Computed values

clinopyroxene TiNaSi2O6 by r²SCAN => ρ 3.38 g/cm³, energy relative to the most stable decomposition products -15 meV/atom, energy of cohesion 6.17 eV atom⁻¹
RhAlSe3 (space group Pna21) by r²SCAN => ρ 6.36 g/cm³, energy relative to the most stable decomposition products 79 meV/atom, energy of cohesion 4.01 eV atom⁻¹
NiCuSr2O4 (space group P42/mcm) by r²SCAN => ρ 5.67 g/cm³, energy relative to the most stable decomposition products 88 meV/atom, energy of cohesion 4.88 eV atom⁻¹, density of states at the Fermi level 0.15 per eV per atom
ScCsBr3 (space group P63/mmc) by r²SCAN => ρ 4.17 g/cm³, energy relative to the most stable decomposition products 3 meV/atom, energy of cohesion 3.68 eV atom⁻¹, density of states at the Fermi level 0.39 per eV per atom
Li2CrTiO4 (space group Imma) by r²SCAN+rVV10 => ρ 4.21 g/cm³, energy relative to the most stable decomposition products 44 meV/atom, energy of cohesion 5.58 eV atom⁻¹, density of states at the Fermi level 0.19 per eV per atom
SnF4 (tin(IV) fluoride) (space group I4/mmm) by PBE => ρ 4.24 g/cm³, energy relative to the most stable decomposition products -423 meV/atom, energy of cohesion 3.92 eV atom⁻¹; vs experiment: density = 4.78 g/cm³ (292 K), cohesive energy = 3.69 eV per atom (heats of formation)
CdAgLaCl6 (space group P-3) by r²SCAN+rVV10 => ρ 4.71 g/cm³, energy of cohesion 3.67 eV atom⁻¹
PdTeCl2 (space group P-1) by r²SCAN+rVV10 => ρ 5.22 g/cm³, energy relative to the most stable decomposition products 4 meV/atom, energy of cohesion 3.05 eV atom⁻¹
Tl4TeO5 (space group P-1) by r²SCAN+rVV10 => ρ 9.42 g/cm³, energy relative to the most stable decomposition products -6 meV/atom, energy of cohesion 3.60 eV atom⁻¹
K4ZnTe3O12 (space group R-3m) by r²SCAN => ρ 4.58 g/cm³, energy relative to the most stable decomposition products 27 meV/atom, energy of cohesion 3.73 eV atom⁻¹
VLiNa2O4 (space group Pc) by r²SCAN => ρ 2.67 g/cm³, energy relative to the most stable decomposition products 0 meV/atom, energy of cohesion 4.89 eV atom⁻¹
Ga2TaZr4C3 (space group R3m) by PBE => ρ 7.60 g/cm³, energy of cohesion 6.92 eV atom⁻¹, density of states at the Fermi level 0.30 per eV per atom
Ni20Ti3B6 (space group Fm-3m) by r²SCAN => ρ 8.09 g/cm³, energy relative to the most stable decomposition products -20 meV/atom, energy of cohesion 5.40 eV atom⁻¹, density of states at the Fermi level 0.72 per eV per atom
1T-niobium ditelluride (space group P-3m1), no spin by r²SCAN+rVV10 => ρ 7.10 g/cm³, energy of cohesion 4.44 eV atom⁻¹, density of states at the Fermi level 0.655 per eV per atom; vs experiment: NbTe2 (hexagonal): density = 7.6 g/cm³ (298 K)
ThCaN2 (space group I41/amd) by r²SCAN => ρ 7.45 g/cm³, energy of cohesion 6.04 eV atom⁻¹
Cu2TiGa (space group Fm-3m) by r²SCANh => ρ 7.69 g/cm³
MoNaK2F6 (space group Fm-3m) by r²SCAN => ρ 3.39 g/cm³, energy of cohesion 4.30 eV atom⁻¹; vs experiment: density = 3.2 g/cm³ (elpasolite, powder)
Rb2SeO3 (space group P-3m1) by r²SCAN+rVV10 => ρ 3.92 g/cm³, energy relative to the most stable decomposition products -69 meV/atom, energy of cohesion 3.78 eV atom⁻¹
Lu2O2(SeO3) (space group Cc) by r²SCAN+rVV10 => ρ 8.34 g/cm³, energy relative to the most stable decomposition products 81 meV/atom, energy of cohesion 6.01 eV atom⁻¹
CoHfB2O6 (space group R-3) by r²SCAN+U => ρ 5.98 g/cm³, energy relative to the most stable decomposition products 22 meV/atom
MoNbO5 (space group P-1) by r²SCAN => ρ 4.61 g/cm³, energy of cohesion 6.21 eV atom⁻¹
Bi2OCl2F2 (space group C2/m) by r²SCAN+rVV10 => ρ 6.62 g/cm³, energy of cohesion 3.60 eV atom⁻¹
Ni5Gd (space group P6/mmm) by r²SCAN => ρ 9.35 g/cm³, energy of cohesion 4.82 eV atom⁻¹, density of states at the Fermi level 0.71 per eV per atom; vs experiment: density = 9.07 g/cm³ (CaCu5 type, X-ray density from lattice constants)
GdLiCl4 (space group I41/a) by r²SCAN => ρ 3.68 g/cm³, energy relative to the most stable decomposition products 1 meV/atom, energy of cohesion 4.22 eV atom⁻¹